Computed values

According to r²SCAN, NbV2W intermetallic (P4/mmm) has a DOS(E_F) (with SOC) of 1.15 per eV per atom and a SOC-corrected cohesive energy of 5.81 eV/atom. According to r²SCAN+U, YbV4O8 (ytterbium vanadium oxide) (P2_1/c) has a DOS(E_F) (with SOC) of 0.36 per eV per atom. According to r²SCAN, Au5Si2Bi2 (P-1) has a DOS(E_F) (with SOC) of 0.30 per eV per atom. At the r²SCAN level, Sc5RhAu4 (P4/mmm) shows a DOS(E_F) (with SOC) of 0.62 per eV per atom.